Simulation summary

- ordered In$_{0.4}$Ga$_{0.2}$Al$_{0.4}$As (R3m, No. 160), (11-20) facet, d$_{slab}$ = 4.2 Å: DFT-LDA electron affinity 3.8 eV
- CuGaO2 (Pna21), (100) surface, 10.7 Å film: DFT (PBEsol) electron affinity 4.8 eV
- ZnTe, (110)-oriented film, around 9 angstroms thick, outermost tellurium swapped out for selenium: HSE06@PBE electron affinity 3.9 eV
- ordered GaSe$_{0.5}$S$_{0.5}$ (R3m, No. 160), 2D form, 3-layer: PBE+D3(BJ) (remark: doubtful) electron affinity 4.6 eV
- ordered Al$_{0.5}$Ga$_{0.5}$As (Cm, No. 8), (010) facet, d$_{slab}$ = 7.9 Å: AM05 electron affinity 3.6 eV
- YAP (YAlO$_3$), (100) facet, d$_{slab}$ = 5.3 Å: DFT (PBEsol) electron affinity 2.5 eV
- TlAlBr$_4$ (C2/m, No. 12), 2D form, number of layers: 1: rev-vdW-DF2 electron affinity 3.8 eV
- CdS, (11-20)-oriented film, around 8 angstroms thick, outermost sulfur swapped out for selenium: DFT-LDA electron affinity 4.6 eV
- beta-ZrNCl, 2D form, 2-layer: optB88-vdW electron affinity 5.1 eV
- ordered Al$_{0.5}$Ga$_{0.5}$Te$_{0.25}$Se$_{0.25}$S$_{0.5}$, 2D form: SCAN (remark: doubtful) electron affinity 4.0 eV
- scacchite (MnCl$_2$) (R-3m, No. 166), 2D form, 2-layer: DFT-LDA (remark: not the ground state) electron affinity 5.1 eV
- PbZnO$_2$ (P4mm, No. 99), 2D form, number of layers: 1: DFT-LDA (remark: doubtful) electron affinity 2.3 eV
- 2H-ScCuO$_2$ (P6$_3$/mmc, No. 194), (11-20) facet, d$_{slab}$ = 4.8 Å: HSEsol electron affinity 1.6 eV
- brucite-type H$_2$ZnO$_2$, 2D form, 4-layer: PBEsol+D3(BJ)+U electron affinity 1.3 eV
- h-MgO (P63/mmc), (10-10) surface, 12.2 Å film: rSCAN electron affinity 2.0 eV [experiment: MgO (rocksalt, Fm-3m): electron affinity 0.85 eV (300 K)]
- Ag$_2$Se (Cmcm, No. 63), (100) facet, d$_{slab}$ = 4.5 Å: DFT-LDA electron affinity 4.0 eV